At the r2SCAN level, Fe3Ir13 (Amm2) shows a root-mean-square Fermi velocity of 2.63 10⁵ m/s, a plasma frequency along a of 3.20 eV, a plasma frequency along b of 3.33 eV and a plasma frequency along c of 3.19 eV.
According to r2SCAN, U2Al (P6/mmm) has a root-mean-square Fermi velocity of 3.32 10⁵ m/s, a plasma frequency along a of 4.37 eV, a plasma frequency along b of 4.37 eV and a plasma frequency along c of 5.31 eV.